Simulation summary

ZrTa3Co2 (Fmm2, #42) by r²SCAN -> E_f -0.13 eV per atom
BaIn6Sn (P4/mmm, #123) by r²SCAN -> E_f -0.30 eV per atom
Eu2YbN2 (P-3m1, #164) by r2SCAN+rVV10 -> E_f -1.25 eV per atom
Cs3CeY3Se8 (R-3m, #166) by r2SCAN+rVV10 -> E_f -2.00 eV per atom
Cs2US3 (C2/m) by r2SCAN+rVV10 -> E_f -1.68 eV per atom
ThTa2O7 (C2/m, #12) by r²SCAN -> E_f -3.44 eV per atom
FeI2F2 (Cmmm, #65) by r2SCAN+U+rVV10 -> E_f -1.21 eV per atom
Y(SeO4)Cl (C2/m, #12) by r²SCAN -> E_f -1.91 eV per atom
C14H15NO (P-1) by r2SCAN+rVV10 -> E_f -0.11 eV per atom
SrPbZn2F8 (I-4, #82) by r²SCAN -> E_f -2.98 eV per atom
SrCo4B4 (P42/n) by r²SCAN -> E_f -0.25 eV per atom
Ca2MgGa7 (P-4m2, #115) by r²SCAN -> E_f -0.43 eV per atom
CaPt4Zn4 (P42/nmc, #137) by r²SCAN -> E_f -0.63 eV per atom
Na2Mg2(C2O4)3·2H2O (P21/c, #14) by r2SCAN+rVV10 -> E_f -1.62 eV per atom
LiCeIn2Br6 (P21/c, #14) by r2SCAN+U -> E_f -1.53 eV per atom
Bi6PuO12 (P-1) by r2SCAN+U -> E_f -1.65 eV per atom